First-principles data

[rMS-RPBEl] tantalum titanium silicide TaTi₃Si₄ (space group Pm): computed band gap = 0.00 eV
[HSE06] CdPbPAs (space group R3m): computed band gap = 0.00 eV
[mBJ] AlBN₂ (space group P-4m2), -3% axial strain in the [100] direction: computed band gap = 3.84 eV
[HSE06] GaGe2P (space group I-42d): computed band gap = 1.05 eV
[HSE06] Si₃GeSn₂ (space group I-4m2), (001)-plane biaxial strain: +3%: computed band gap = 0.39 eV
[LDA] intermetallic NiCu₂Sn₂ (space group P-6m2): computed band gap = 0.00 eV
[HSE06] radium strontium bromide Ra₂SrBr₆ (space group P-62m): computed band gap = 4.76 eV
[HISS] intermetallic WCo (space group Pmma): computed band gap = 0.00 eV